{"formula": "zinc-blende AlAs", "sg": "F-43m", "case": "-3% uniaxial strain along [111]", "xc": "HSE06@PBE", "computed E_g (direct) [eV]": 2.440, "expt.": "unstrained AlAs (zincblende, F-43m): smallest direct gap = 3.0 eV"}